Computed values

In-Ga-Zn oxide (amorphous, 2:3:1 metal atomic ratio), O atom (bonded to 2 In, 1 Ga and 1 Zn; 3.07 Å from the defect) at interstitial H (charge -1; as H on metal; nearest metals In at 1.8 Å, Zn at 1.9 Å, Ga at 2.3 Å, In at 2.6 Å and In at 3.5 Å) by r2SCAN (remark: such values missed their lab check; a learned potential made the glass; usually not the lowest form at this charge; includes a lasting rearrangement of the glass) => nuclear quadrupole coupling constant C_Q of ¹⁷O 2.96 MHz, EFG asymmetry parameter η 0.78
In-Ga-Zn oxide (amorphous, 3:2:1 metal atomic ratio), O atom (bonded to 2 In and 1 Zn; to 2 In, 1 Ga and 1 Zn without the defect; 3.29 Å from the defect) at interstitial H (charge -1; as a hydroxyl; nearest metals Ga at 2.5 Å, In at 2.6 Å, Zn at 2.6 Å, Zn at 3.0 Å and In at 3.1 Å) by LAK on r²SCAN geometries (remark: such values missed their lab check; a learned potential made the glass; it may ionize in a larger cell; metals trap two of the electrons, and in HSE06 such forms are almost never as stable as charge +1; includes a lasting rearrangement of the glass) => nuclear quadrupole coupling constant C_Q of ¹⁷O 3.41 MHz
non-crystalline In-Ga oxide of metal composition In:Ga = 2:1, O atom (bonded to 3 In; 1.80 Å from the defect) at an O vacancy holding two H (charge +2; as one H on metal and a hydroxyl; the missing O was bonded to 2 In and 2 Ga; nearest metals Ga at 1.9 Å, In at 2.2 Å, In at 2.3 Å, Ga at 3.3 Å and Ga at 3.5 Å) by LAK on r²SCAN geometries (remark: such values missed their lab check; a learned potential made the glass) => nuclear quadrupole coupling constant C_Q of ¹⁷O 3.81 MHz
In-Ga-Zn oxide (amorphous, 10:1:1 metal atomic ratio), O atom (bonded to 4 In; 3.71 Å from the defect) at interstitial H (charge +1; as a hydroxyl; nearest metals In at 2.7 Å, In at 2.7 Å, In at 2.9 Å, Zn at 3.1 Å and In at 3.1 Å) by r2SCAN (remark: such values missed their lab check; a learned potential made the glass) => nuclear quadrupole coupling constant C_Q of ¹⁷O -2.26 MHz, EFG asymmetry parameter η 0.43
amorphous Ga-Zn oxide (Ga:Zn = 1:2), O atom (bonded to 1 Ga and 2 Zn at 1.87 to 2.06 Å), defect-free, quenched sample 7 by r2SCAN (remark: such values missed their lab check; a learned potential made the glass) => nuclear quadrupole coupling constant C_Q of ¹⁷O -3.09 MHz, EFG asymmetry parameter η 0.71
In-Ga-Zn oxide (amorphous, 1:4:1 metal atomic ratio), O atom (bonded to 1 In and 2 Ga; 3.07 Å from the defect) at an O vacancy with one H 2.5 Å away (charge +1; as H on metal; the missing O was bonded to 3 Ga; the metals nearest to the vacant site are Ga at 1.8 Å, Ga at 2.2 Å, Ga at 2.3 Å, Zn at 2.8 Å and Ga at 3.1 Å) by LAK on r²SCAN geometries (remark: such values missed their lab check; a learned potential made the glass) => nuclear quadrupole coupling constant C_Q of ¹⁷O 5.33 MHz
a-Ga2O3, O atom (bonded to 4 Ga; to 3 Ga without the defect; 2.29 Å from the defect) at interstitial H (charge -1; as H on metal; nearest metals Ga at 1.6 Å, Ga at 1.8 Å, Ga at 2.8 Å, Ga at 2.8 Å and Ga at 3.0 Å) by r2SCAN (remark: such values missed their lab check; a learned potential made the glass; usually not the lowest form at this charge; includes a lasting rearrangement of the glass) => nuclear quadrupole coupling constant C_Q of ¹⁷O 2.57 MHz, EFG asymmetry parameter η 0.41
non-crystalline Ga-Zn oxide of metal composition Ga:Zn = 5:1, O atom (bonded to 3 Ga at 1.80 to 1.91 Å), pristine, quenched model 3 by HSE06 on r²SCAN geometries (remark: such values missed their lab check; a learned potential made the glass) => nuclear quadrupole coupling constant C_Q of ¹⁷O 5.54 MHz
non-crystalline Ga-Zn oxide of metal composition Ga:Zn = 1:1, O atom (bonded to 1 Ga and 3 Zn; 3.60 Å from the defect) at an O vacancy (charge 0; the missing O was bonded to 2 Ga and 1 Zn; nearest metals Ga at 1.2 Å, Ga at 1.7 Å, Zn at 2.7 Å, Ga at 3.1 Å and Zn at 3.3 Å) by HSE06 on r²SCAN geometries (remark: such values missed their lab check; a learned potential made the glass) => nuclear quadrupole coupling constant C_Q of ¹⁷O -3.79 MHz
non-crystalline In-Ga oxide of metal composition In:Ga = 1:5, O atom (bonded to 1 In and 2 Ga; 2.80 Å from the defect) at an O vacancy holding one H (charge +1; as H on metal; the missing O was bonded to 1 In and 2 Ga; nearest metals Ga at 1.7 Å, In at 2.1 Å, Ga at 2.3 Å, Ga at 3.2 Å and Ga at 3.4 Å) by LAK on r²SCAN geometries (remark: such values missed their lab check; a learned potential made the glass) => nuclear quadrupole coupling constant C_Q of ¹⁷O 4.93 MHz
non-crystalline In-Zn oxide of metal composition In:Zn = 1:1, O atom (bonded to 2 In and 2 Zn; 2.97 Å from the defect) at an O vacancy holding one H (charge +1; as H on metal; the missing O was bonded to 2 In and 2 Zn; nearest metals Zn at 1.9 Å, In at 2.1 Å, In at 2.2 Å, Zn at 2.3 Å and Zn at 3.0 Å) by r2SCAN (remark: such values missed their lab check; a learned potential made the glass) => nuclear quadrupole coupling constant C_Q of ¹⁷O -1.71 MHz, EFG asymmetry parameter η 0.61
non-crystalline In-Ga oxide of metal composition In:Ga = 1:1, O atom (of a hydroxyl; neighbours Ga at 1.99 Å (which has 5 O), In at 2.29 Å (6 O); H at 0.971 Å; 0.97 Å from the defect) at interstitial H (charge -1; as a hydroxyl; nearest metals Ga at 2.4 Å, In at 2.5 Å, In at 2.6 Å, Ga at 3.1 Å and In at 3.2 Å) by LAK on r²SCAN geometries (remark: such values missed their lab check; a learned potential made the glass; metals trap two of the electrons, and in HSE06 such forms are almost never as stable as charge +1; includes a lasting rearrangement of the glass) => nuclear quadrupole coupling constant C_Q of ¹⁷O -5.99 MHz, EFG asymmetry parameter η 0.42
amorphous In-Ga oxide (In:Ga = 1:2), O atom (bonded to 2 In and 1 Ga; 3.08 Å from the defect) at an O vacancy holding one H (charge +1; as H on metal; the missing O was bonded to 1 In and 2 Ga; nearest metals Ga at 1.7 Å, In at 2.2 Å, Ga at 2.4 Å, In at 3.2 Å and Ga at 3.6 Å) by HSE06 on r²SCAN geometries (remark: such values missed their lab check; a learned potential made the glass) => nuclear quadrupole coupling constant C_Q of ¹⁷O 5.28 MHz
non-crystalline In-Ga oxide of metal composition In:Ga = 3:1, O atom (bonded to 3 In at 2.07 to 2.15 Å), pristine, quenched model 6 by r2SCAN (remark: such values missed their lab check; a learned potential made the glass) => nuclear quadrupole coupling constant C_Q of ¹⁷O 4.60 MHz, EFG asymmetry parameter η 0.46
In-Ga-Zn oxide (amorphous, 1:3:6 metal atomic ratio), O atom (bonded to 1 In, 1 Ga and 1 Zn; 3.24 Å from the defect) at an O vacancy with one H 2.5 Å away (charge -1; as H on metal; the missing O was bonded to 1 Ga and 2 Zn; the metals nearest to the vacant site are Zn at 1.3 Å, Ga at 1.7 Å, Ga at 2.8 Å, Zn at 2.9 Å and Zn at 3.4 Å) by HSE06 on r²SCAN geometries (remark: such values missed their lab check; a learned potential made the glass; metals trap two of the electrons, and in HSE06 such forms are almost never as stable as charge +1) => nuclear quadrupole coupling constant C_Q of ¹⁷O 4.74 MHz
non-crystalline In-Zn oxide of metal composition In:Zn = 5:1, O atom (bonded to 3 In; 2.88 Å from the defect) at interstitial H (charge +1; as a hydroxyl; nearest metals Zn at 2.4 Å, In at 2.7 Å, In at 2.8 Å, In at 3.0 Å and In at 3.5 Å) by r2SCAN (remark: such values missed their lab check; a learned potential made the glass; the sign means little, as η is near 1) => nuclear quadrupole coupling constant C_Q of ¹⁷O 5.24 MHz, EFG asymmetry parameter η 0.98
non-crystalline Ga-Zn oxide of metal composition Ga:Zn = 1:5, O atom (bonded to 2 Ga and 1 Zn; 3.31 Å from the defect) at an O vacancy with one H 2.5 Å away (charge -1; as H on metal; the missing O was bonded to 1 Ga and 3 Zn; the metals nearest to the vacant site are Ga at 1.6 Å, Zn at 1.6 Å, Zn at 1.7 Å, Zn at 2.5 Å and Ga at 3.2 Å) by LAK on r²SCAN geometries (remark: such values missed their lab check; a learned potential made the glass; metals trap two of the electrons, and in HSE06 such forms are almost never as stable as charge +1) => nuclear quadrupole coupling constant C_Q of ¹⁷O 4.83 MHz
amorphous InGaZnO4 of low density (4.75 g/cm³), O atom (bonded to 2 In, 1 Ga and 1 Zn; 3.27 Å from the defect) at an O vacancy (charge 0; the missing O was bonded to 2 In and 1 Ga; nearest metals Ga at 1.4 Å, In at 2.0 Å, In at 2.0 Å, Ga at 3.1 Å and Zn at 3.1 Å) by HSE06 on r²SCAN geometries (remark: such values missed their lab check; a learned potential made the glass) => nuclear quadrupole coupling constant C_Q of ¹⁷O 4.33 MHz
non-crystalline Ga-Zn oxide of metal composition Ga:Zn = 2:1, O atom (of a hydroxyl; neighbours Ga at 1.87 Å (which has 4 O), Ga at 2.03 Å (5 O); H at 0.971 Å; 0.97 Å from the defect) at interstitial H (charge -1; as a hydroxyl; nearest metals Ga at 2.4 Å, Ga at 2.6 Å, Ga at 2.8 Å, Ga at 2.9 Å and Ga at 3.1 Å) by HSE06 on r²SCAN geometries (remark: such values missed their lab check; a learned potential made the glass; metals trap two of the electrons) => nuclear quadrupole coupling constant C_Q of ¹⁷O -6.51 MHz, EFG asymmetry parameter η 0.87
amorphous In-Zn oxide (In:Zn = 2:1), O atom (bonded to 3 In and 1 Zn; 2.99 Å from the defect) at an O vacancy holding one H (charge -1; as H on metal; the missing O was bonded to 3 In; nearest metals In at 1.8 Å, In at 2.0 Å, In at 3.0 Å, In at 3.5 Å and Zn at 3.5 Å) by HSE06 on r²SCAN geometries (remark: such values missed their lab check; a learned potential made the glass; it may ionize in a larger cell; metals trap two of the electrons, and in HSE06 such forms are almost never as stable as charge +1; includes a lasting rearrangement of the glass) => nuclear quadrupole coupling constant C_Q of ¹⁷O 2.57 MHz
In-Ga-Zn oxide (amorphous, 3:1:1 metal atomic ratio), O atom (bonded to 3 In and 1 Ga; 3.08 Å from the defect) at an O vacancy (charge 0; the missing O was bonded to 3 In and 1 Zn; nearest metals In at 2.0 Å, In at 2.1 Å, Zn at 2.5 Å, In at 2.7 Å and Zn at 2.9 Å) by LAK on r²SCAN geometries (remark: such values missed their lab check; a learned potential made the glass; it may ionize in a larger cell) => nuclear quadrupole coupling constant C_Q of ¹⁷O -1.19 MHz
amorphous In-Ga-Zn oxide (In:Ga:Zn = 5:1:6), O atom (bonded to 3 In and 1 Zn; 3.93 Å from the defect) at interstitial H (charge -1; as a hydroxyl; nearest metals Zn at 2.4 Å, Zn at 2.4 Å, In at 2.6 Å, In at 2.7 Å and Ga at 3.1 Å) by r2SCAN (remark: such values missed their lab check; a learned potential made the glass; it may ionize in a larger cell; metals trap two of the electrons, and in HSE06 such forms are almost never as stable as charge +1) => nuclear quadrupole coupling constant C_Q of ¹⁷O -1.87 MHz, EFG asymmetry parameter η 0.89
In-Ga-Zn oxide (amorphous, 5:1:3 metal atomic ratio), O atom (bonded to 2 In and 1 Ga; 3.44 Å from the defect) at an O vacancy (charge 0; the missing O was bonded to 2 In, 1 Ga and 1 Zn; nearest metals In at 1.7 Å, In at 1.9 Å, Zn at 2.6 Å, Ga at 3.2 Å and Ga at 3.3 Å) by LAK on r²SCAN geometries (remark: such values missed their lab check; a learned potential made the glass) => nuclear quadrupole coupling constant C_Q of ¹⁷O 4.46 MHz
In-Ga-Zn oxide (amorphous, 3:1:2 metal atomic ratio), O atom (bonded to 1 In and 2 Ga; 3.89 Å from the defect) at an O vacancy holding two H (charge 0; as two H on metals; the missing O was bonded to 4 In; nearest metals In at 2.1 Å, In at 2.2 Å, In at 2.5 Å, In at 2.5 Å and Ga at 3.6 Å) by HSE06 on r²SCAN geometries (remark: such values missed their lab check; a learned potential made the glass) => nuclear quadrupole coupling constant C_Q of ¹⁷O 5.22 MHz
amorphous In-Ga-Zn oxide (In:Ga:Zn = 1:1:4), O atom (bonded to 1 Ga and 3 Zn; 2.41 Å from the defect) at an O vacancy (charge 0; the missing O was bonded to 2 In and 2 Zn; nearest metals In at 1.5 Å, Zn at 1.8 Å, Zn at 2.2 Å, Ga at 3.0 Å and In at 3.1 Å) by HSE06 on r²SCAN geometries (remark: such values missed their lab check; a learned potential made the glass) => nuclear quadrupole coupling constant C_Q of ¹⁷O 3.77 MHz
In-Ga-Zn oxide (amorphous, 1:1:2 metal atomic ratio), O atom (bonded to 2 In and 2 Zn; 3.54 Å from the defect) at an O vacancy (charge +2; the missing O was bonded to 4 In; nearest metals In at 2.3 Å, In at 2.4 Å, In at 2.4 Å, Zn at 2.8 Å and In at 3.3 Å) by LAK on r²SCAN geometries (remark: such values missed their lab check; a learned potential made the glass; includes a lasting rearrangement of the glass) => nuclear quadrupole coupling constant C_Q of ¹⁷O 1.77 MHz